First-principles data

DFT (r2SCAN) predicts that the 15 O atoms (those within 4 Å of the defect) at an O vacancy holding one H (charge +1; as H on metal; the missing O was bonded to 3 In and 1 Zn; nearest metals In at 2.0 Å, In at 2.3 Å, Zn at 2.6 Å, In at 2.7 Å and In at 3.6 Å) in amorphous In-Zn oxide (In:Zn = 1:3) (remark: not checked against measurements; a learned potential made the glass; without the cell's charged background, about 0.2 eV higher per unit of positive charge) has a mean initial-state O 1s binding-energy shift (relative to the same atoms without the defect) of 0.11 eV.
DFT (r2SCAN) gives the 11 O atoms (those within 4 Å of the defect) at interstitial H (charge -1; as H on metal; nearest metals Zn at 1.5 Å, Zn at 2.0 Å, Zn at 2.7 Å, Zn at 2.8 Å and Zn at 3.0 Å) in amorphous gallium-zinc oxide (1:5 Ga:Zn) (remark: not checked against measurements; a learned potential made the glass; usually not the lowest form at this charge; without the cell's charged background, about 0.2 eV higher per unit of positive charge) a mean initial-state O 1s binding-energy shift (relative to the same atoms without the defect) of -0.11 eV.
DFT (r2SCAN) predicts that the 12 O atoms (those within 4 Å of the defect) at an O vacancy (charge +2; the missing O was bonded to 1 Ga and 3 Zn; nearest metals Zn at 2.1 Å, Ga at 2.3 Å, Zn at 2.5 Å, Zn at 2.7 Å and Zn at 2.9 Å) in amorphous gallium-zinc oxide (1:2 Ga:Zn) (remark: not checked against measurements; a learned potential made the glass; includes a lasting rearrangement of the glass; without the cell's charged background, about 0.2 eV higher per unit of positive charge) has a mean initial-state O 1s binding-energy shift (relative to the same atoms without the defect) of 0.25 eV.
DFT (r2SCAN) predicts that the 13 non-hydroxyl O atoms (those within 4 Å of the defect) at two interstitial H from a split H2 (charge 0; as one H on metal and a hydroxyl; the metals nearest to either H are Zn at 1.7 Å, Zn at 1.7 Å, Zn at 2.3 Å, Zn at 2.4 Å and Zn at 2.6 Å) in amorphous indium-zinc oxide (1:5 In:Zn) (remark: not checked against measurements; a learned potential made the glass) has a mean initial-state O 1s binding-energy shift (relative to the same atoms without the defect) of 0.00 eV.
DFT (r2SCAN) gives the 14 O atoms (those within 4 Å of the defect) at interstitial H (charge -1; as H on metal; nearest metals In at 1.8 Å, Ga at 2.0 Å, Zn at 2.0 Å, Ga at 2.8 Å and Ga at 3.1 Å) in non-crystalline In–Ga–Zn oxide with [In]:[Ga]:[Zn] = 3:2:1 (remark: not checked against measurements; a learned potential made the glass; usually not the lowest form at this charge; without the cell's charged background, about 0.2 eV higher per unit of positive charge) a mean initial-state O 1s binding-energy shift (relative to the same atoms without the defect) of 0.02 eV.
DFT (r2SCAN) predicts that the 12 non-hydroxyl O atoms (those within 4 Å of the defect) at interstitial H (charge -1; as a hydroxyl; nearest metals Ga at 2.4 Å, Ga at 2.6 Å, Zn at 2.7 Å, Ga at 2.8 Å and Ga at 2.8 Å) in amorphous gallium-zinc oxide (1:1 Ga:Zn) (remark: not checked against measurements; a learned potential made the glass; metals trap two of the electrons; without the cell's charged background, about 0.2 eV higher per unit of positive charge) has a mean initial-state O 1s binding-energy shift (relative to the same atoms without the defect) of -0.11 eV.
DFT (r2SCAN) predicts that the 13 non-hydroxyl O atoms (those within 4 Å of the defect) at interstitial H (charge +1; as a hydroxyl; nearest metals In at 2.6 Å, In at 2.7 Å, In at 2.8 Å, In at 2.9 Å and In at 3.0 Å) in amorphous In-Zn oxide (In:Zn = 5:1) (remark: not checked against measurements; a learned potential made the glass; without the cell's charged background, about 0.2 eV higher per unit of positive charge) has a mean initial-state O 1s binding-energy shift (relative to the same atoms without the defect) of 0.10 eV.
DFT (r2SCAN) gives the 16 O atoms (those within 4 Å of the defect) at an O vacancy holding one H (charge -1; as H on metal; the missing O was bonded to 2 Ga and 2 Zn; nearest metals Ga at 1.6 Å, Zn at 1.7 Å, Zn at 2.0 Å, Ga at 2.5 Å and Zn at 3.4 Å) in amorphous InGaZnO₄ generated with a cooling rate of 3 K/ps (remark: not checked against measurements; a learned potential made the glass; it may ionize in a larger cell; metals trap two of the electrons, and in HSE06 such forms are almost never as stable as charge +1; without the cell's charged background, about 0.2 eV higher per unit of positive charge) a mean initial-state O 1s binding-energy shift (relative to the same atoms without the defect) of -0.08 eV.
DFT (r2SCAN) gives the 16 non-hydroxyl O atoms (those within 4 Å of the defect) at interstitial H (charge +1; as a hydroxyl; nearest metals Ga at 2.3 Å, Zn at 2.4 Å, Zn at 2.8 Å, Ga at 3.0 Å and Ga at 3.3 Å) in amorphous gallium-zinc oxide (5:1 Ga:Zn) (remark: not checked against measurements; a learned potential made the glass; without the cell's charged background, about 0.2 eV higher per unit of positive charge) a mean initial-state O 1s binding-energy shift (relative to the same atoms without the defect) of 0.22 eV.